First-principles data

formula & symmetry & functional & remark & alloy formation enthalpy from the Fm-3m parent compounds Rb₃Bi and K₃Bi [meV atom⁻¹] \\
\hline
BiKRb₂ & F-43m & PBE0 & doubtful: it includes the strain energy of another functional's geometry & -8.049 \\